Computed values

[DFT-r2SCAN] Sc4GeTeSe2 [P2/m]: elastic tensor component C46 = 17.3 GPa
[DFT-r2SCAN] Li5SbSe4 [#71]: hole effective mass along a = 0.25 m0, hole eff. mass (b direction) = 0.32 m0
[DFT-r2SCAN] Pt8Si [#139]: bulk resistivity times mean free path along the axis where the product is largest = 7.51 ×10⁻¹⁶ Ω m²
[r2SCAN+U] Cs2MnV2O6Cl2 [Cmm2]: average atomic basin volume of cesium from Bader analysis = 36.4 Å3, average atomic basin volume of manganese from Bader analysis = 12.1 Å3, average atomic basin volume of vanadium from Bader analysis = 7.8 Å3, average atomic basin volume of oxygen from Bader analysis = 18.1 Å3, average atomic basin volume of chlorine from Bader analysis = 32.7 Å3
[DFT-r2SCAN] Ag4Au5 [#139]: calculated band gap with SOC = 0.00 eV
[DFT-r2SCAN] CaIn2 [Imma]: average atomic basin volume of calcium from Bader analysis = 16.2 Å3, average atomic basin volume of indium from Bader analysis = 32.9 Å3
[r2SCAN+U+rVV10 shifted to the HSE06 gap] FrMoBr6 [C2/c]: long-wavelength limit of the optical refractive index n∞ = 2.65, high-frequency dielectric constant = 7.05, index of refraction n for 589 nm light = 1.75, long-wavelength birefringence = 0.282, optical anisotropy Δn (589 nm) = 0.752, threshold energy for direct absorption of 1 per micrometer = 1.11 eV
[DFT-r2SCAN] Ba3Pt2Ag2Zn4 [#164]: bare intraband plasma frequency ħω_p = 3.84 eV, minimum unscreened plasma energy over polarizations = 2.67 eV, lowest plasmon energy = 6.80 eV, plasmonic figure of merit −ε′/ε″ at 633 nm = 0.30, absorptance averaged over the solar spectrum in the opaque limit = 42 %, daylight transmittance of a 10 nm film = 33 %